Q: What does DFT (r2SCAN) give for an In atom (with a share of the trapped electrons; neighbours O at 2.12, 2.19, 2.20, 2.28 and 2.28 Å; nearest metal In at 2.96 Å; 2.07 Å from the defect) at an O vacancy holding one H (charge -1; as H on metal; the missing O was bonded to 3 In; nearest metals In at 1.6 Å, In at 2.1 Å, In at 2.2 Å, Ga at 2.9 Å and Ga at 3.5 Å) in a-InGaZnO4 obtained at a quenching rate of 3 K ps⁻¹ (remark: not checked against measurements; a learned potential made the glass; metals trap two of the electrons, and in HSE06 such forms are almost never as stable as charge +1; without the cell's charged background, about 0.2 eV higher per unit of positive charge; with the core hole its sign may differ)?
A: The In 1s BE shift (initial state only) vs. mean In BE of the defect-free film is -0.13 eV and the In 1s binding energy shift in the initial-state approximation, relative to the same atom without the defect is 0.31 eV.

Q: What does DFT (r2SCAN) give for an In atom (with a share of the trapped electrons; neighbours O at 2.04, 2.15, 2.28 and 2.29 Å; nearest metal In at 2.78 Å; 2.05 Å from the defect) at an O vacancy holding one H (charge -1; as H on metal; the missing O was bonded to 3 In and 1 Zn; nearest metals In at 2.0 Å, In at 2.1 Å, Zn at 2.3 Å, In at 2.5 Å and Zn at 3.3 Å) in a-InGaZnO (In:Ga:Zn = 2:1:1) (remark: not checked against measurements; a learned potential made the glass; it may ionize in a larger cell; metals trap two of the electrons, and in HSE06 such forms are almost never as stable as charge +1; includes a lasting rearrangement of the glass; without the cell's charged background, about 0.2 eV higher per unit of positive charge; with the core hole its sign may differ)?
A: The In 1s BE shift (initial state only) vs. mean In BE of the defect-free film is 0.04 eV and the In 1s binding energy shift in the initial-state approximation, relative to the same atom without the defect is 0.40 eV.